Simulation summary

ZrTaSnSe6 (Cm, #8), isolated sheet, 1 layer thick
functional: HSE06+D3(BJ)
average DOS within approximately ±0.2 eV of the Fermi level: 0.196 states/eV per atom

Ca2GeP2 (Cmc21, #36), neutral lithium at an interstitial site (Li_i), 30-atom cell, chemical potentials of the pure elements
functional: DFT (r2SCAN)
E_form: 0.30 eV

Li3SbNi2O6 (C2/m, #12), (010) surface, film thickness 4.5 Å
functional: DFT (r2SCAN)
ionisation energy: 5.16 eV

SnGe3Te4 (Amm2, #38)
functional: r²SCAN+rVV10
average DOS within approximately ±0.4 eV of the Fermi level: 0.247 states/eV per atom

Sr2MgS3 (P-3m1), neutral Cu interstitial, 24-atom cell
functional: r²SCAN+rVV10
remark: doubtful
total magnetic moment per cell: 0.111 μB
maximum local spin moment: 0.006 μB

LaSF (Pnma), O substituting for F, 1 in 8
functional: DFT (r2SCAN)
total magnetic moment per cell: 1 μB
maximum local spin moment: 0.343 μB

Ag2InBSe4 (I-4, #82), gallium on the indium site (Ga_In), on 1 of 4 sublattice sites
functional: DFT (r2SCAN)
substitution energy: -0.01 eV

MgAuSb, (110) slab, ~11 Å thick, indexed on the ordered crystal's axes, outermost Mg replaced by Cd
functional: DFT (r2SCAN)
average DOS within approximately ±0.2 eV of the Fermi level: 0.213 states/eV per atom

GeRhTe3 (R-3, #148), isolated sheet, 2 layers thick
functional: DFT-LDA
E_vac − E_CBM: 4.68 eV

Cd3S2Te (P63mc, #186), (10-10) surface, film thickness 3.7 Å
functional: r²SCAN+rVV10
E_vac − E_CBM: 3.54 eV

Mg3Si2 (P4/mbm), Al substituting for Si, 1 in 16
functional: hybrid DFT (HSE06)
average DOS within approximately ±0.4 eV of the Fermi level: 0.230 states/eV per atom

ZrTaSi (P4/nmm, #129), (100) surface, film thickness 7.6 Å
functional: hybrid DFT (HSE06)
remark: doubtful: it includes the strain energy of another functional's geometry
γ_surf: 2.66 J/m2

Fe2Pt2Ni3 (C2/m, #12)
functional: MACE-MPA-0 (machine-learned potential)
lowest zone-center optical phonon frequency (negative if imaginary): 92.80 1/cm

LaAu9Zn3 (P-1), neutral La-on-Au antisite (12-fold site), 26-atom cell, from the pure elements
functional: SG4
remark: doubtful: it includes the strain energy of another functional's geometry
E_form: -0.49 eV

zinc-blende beryllium polonide, neutral polonium interstitial (Po_i), supercell size: 32 atoms
functional: SCAN+rVV10
remark: doubtful: the moment doesn't fit the electron count, so bands are partly filled on this k-mesh
total magnetic moment per cell: 1.093 μB
maximum local spin moment: 0.138 μB

NiAuCu2Zn4 (R-3m, #166), neutral gold antisite on the nickel site (Au_Ni), supercell size: 32 atoms
functional: r²SCAN+rVV10
average DOS within approximately ±0.4 eV of the Fermi level: 0.263 states/eV per atom